beta-silicon nitride (P6_3/m, #176), B_{N} center, N(2c) site on the C3 axis, q = 0, B off-center after relaxation / HSE / interatomic distance between B and the closest of the nitrogen atoms neighboring it or its unrelaxed position 1.77 Å / longitudinal spring constant between boron and its nearest nitrogen atom among the neighbors of its relaxed and initial positions 1.6 eV/Å² / B–Si distance for the 3 nearest Si atoms among the neighbors of B and of its initial site 1.93 Å / k_stretch(B–Si) for the 3 nearest Si neighbouring B or its starting site 13.8 eV/Å²